First-principles data

Compound  Space group  System  Method  Near-Fermi-level density of states (DOS, window half-width ≈ 0.4 eV) [states/eV per atom]
Be-W compound Be12W  I4/mmm  neutral beryllium-site vacancy (12-fold site), 52-atom cell  HSE06 hybrid DFT  0.121